Computed values

Compound & Space group & Case & Functional & Remark & Result \\
\hline
bare Co(0001) versus methylated amorphous SiO2 (a model of SiOCH), with 2.8 Si-CH3 and 1.4 OH per nm² & - & initial uptake of bis(ethylcyclopentadienyl)ruthenium after the inhibitor 3-hexyne (100 Pa; a layer with a one-molecule gap in each cell wherever it stays), precursor at 10 Pa & transition-state theory on r²SCAN+rVV10 (no better than guessing on published processes) & this method missed its lab check on sticking probabilities; first steps on ideal surfaces, not a film's selectivity; one patch of a glass that a learned potential made; the slab may have a lower form; this approach missed its lab check on selectivity; uptake on Co(0001) is rough; uptake on SiOCH may be too high & decadic logarithm of the uptake rate ratio r(Co(0001))/r(SiOCH) at 250 °C 11.8; decadic logarithm of the uptake rate ratio r(Co(0001))/r(SiOCH) at 350 °C 9.1 \\
a-SiO$_2$ with OH coverage of 4.1 nm⁻² & - & adsorbed product of the step O-H* + (O)2SiHCl* → (O)3SiH* + HCl (earlier: SiHCl3 binds at O-H and loses Cl as HCl, then the grafted group loses Cl as HCl to another O-H), coverage 0.69 per nm² & r²SCAN on r²SCAN+rVV10 geometries & one small patch, and a learned potential made the glass; the surface is metastable, as it has a lower form; the product may have lower forms & adsorbate-induced VL shift vs. the surface before adsorption 0.07 eV \\
wurtzite GaN & P63mc & Sc on Ga's site next to a vacancy of N, net spin 0 μB at charge +3 and 1 μB at charge +2, in a metastable form at charge +2 & HSE06 & the pair isn't bound at some charges; such values missed their lab check & Franck–Condon shift d$_{FC}$ in charge state +3, from the geometry of charge state +2 0.96 eV; Franck–Condon shift d$_{FC}$ in charge state +2, from the geometry of charge state +3 1.07 eV \\
BH-covered Ru(0001) & - & 1.02 nm² cell & RPBE//rev-vdW-DF2 & - & E$_{form}$ per adsorbate (mean, 1.0 nm⁻², reference states BH$_3$(g), H$_2$(g)) -1.38 eV; E$_{form}$ per adsorbate (mean, 5.9 nm⁻², reference states BH$_3$(g), H$_2$(g)) -1.73 eV; E$_{form}$ per adsorbate (mean, 11.8 nm⁻², reference states BH$_3$(g), H$_2$(g)) -1.56 eV; E$_{form}$ per adsorbate (mean, 15.7 nm⁻², reference states BH$_3$(g), H$_2$(g)) -1.43 eV; E$_{form}$ per adsorbate (mean, 16.7 nm⁻², reference states BH$_3$(g), H$_2$(g)) -1.40 eV; E$_{form}$ per adsorbate (mean, 17.7 nm⁻², reference states BH$_3$(g), H$_2$(g)) -1.38 eV \\
dissociation of adsorbed Al(CH$_3$)$_2$F into adsorbed Al(CH$_3$)$_2$ and F on the Al/Ni-terminated NiAl(110) surface & - & - & harmonic transition-state theory on r²SCAN+rVV10//rev-vdW-DF2 & the same calculation in rev-vdW-DF2 missed its lab check on barriers & log10(k$_f$/s⁻¹) at 200 °C 7.3; log10(k$_f$/s⁻¹) at 300 °C 8.4; log10(k$_f$/s⁻¹) at 400 °C 9.2; log10 of the backward rate constant in site⁻¹ s⁻¹ at 300 °C and unit coverages 12.5; log10 of the reaction probability per gas-surface collision at 300 °C 0.0 \\
wurtzite ZnO alloyed with Li and Sc at 25% and 25% of the cation sites, respectively & - & stress-free, one quasi-random Zn24Li12Sc12O48 cell, single domain & HSE06 & not checked against measurements & elastic stiffness constant C$_{11}$ 150 GPa; elastic stiffness constant C$_{12}$ 91 GPa; elastic stiffness constant C$_{13}$ 89 GPa; elastic stiffness constant C$_{33}$ 100 GPa; elastic stiffness constant C$_{44}$ 55 GPa \\
perovskite-type SrTiO$_3$ co-doped on the Ti sublattice with 1 Sc and 1 Ta per 4 formula units & - & lowest arrangement found, stress-free, space group P1, pseudocubic axes a ≤ b ≤ c & PBEsol & the same calculation in r2SCAN+rVV10 missed its lab check; functionals disagree on how polar it is; the cell is polar, so this may be a frozen ferroelectric's response; omits the quantum motion that keeps real SrTiO3 non-polar & frequency of the a-polarised soft phonon 113 cm⁻¹; soft-mode frequency along the b axis 31 cm⁻¹; ω$_{soft}$ (E ∥ c) 110 cm⁻¹; a-axis soft-mode contribution normalized to the a-axis ionic dielectric constant 0.11; relative contribution of the soft mode to the lattice dielectric constant along b 0.15; ratio of the soft-mode dielectric strength to the ionic permittivity along c 0.33 \\
Al-substituted polar orthorhombic HfO$_2$ with Al on 6.25% of cation sites and 1.56% of the O sites vacant to compensate it & - & (001) film at +2% biaxial strain, one quasi-random Hf30Al2O63 cell & r²SCAN+rVV10 & not checked against measurements & computed energy gap (counting any defect levels) 4.14 eV \\
Si–C bond cleavage in Si(OH)$_3$-CH$_2$SiH$_3$ (SiC or SiCO cluster model) via acid hydrolysis with H$_3$O⁺ in water & - & 3 further explicit waters, etchant at 1 mol/L, an alternative to the lowest path found, direct path with no adduct & ωB97M-V/SMD//B3LYP-D4 & this method missed its lab check; probably too high, as the hydronium must stay beside the bond & free energy of activation ΔG$_{act}$ (25 °C, max. rise from reactants or any prior minimum) 164.3 kJ mol⁻¹ \\
the gas-phase dissociation WF5(OiPr)⁻ → WF4(OiPr) + F⁻ & - & - & ωB97M-V//ωB97X-D3(BJ) & not checked against measurements & dissociation energy at 0 K 4.06 eV \\
cubic yttrium oxide & - & Sb dopant on an Y site ($\mathrm{Sb_{Y}}$), charge 0, on the Y site with 6 O at 2.28 Å & r2SCAN & such values missed their lab check & initial-state O 1s core-level shift (CLS) in binding energy vs. pristine bulk, mean over 3 atoms 2.1 Å from the defect centre 0.65 eV; initial-state O 1s core-level shift (CLS) in binding energy vs. pristine bulk, mean over 3 atoms 2.5 Å from the defect centre -0.20 eV \\
one Ru atom on free-standing graphene with a single C vacancy, at 6% biaxial tension & - & - & rev-vdW-DF2 on r²SCAN+rVV10 geometries & the same calculation in r2SCAN+rVV10 missed its lab check & E$_{sheet}$ + E$_{free}$ atom − E$_{sheet}$+atom at the most stable site 10.23 eV; E$_{TS}$ − E$_{free}$ atom for penetration through the sheet -8.59 eV; ΔE$_{min}$ (ref. adatom on pristine sheet) -7.68 eV; transition-state energy of through-layer migration, adatom on the pristine layer as reference -6.04 eV \\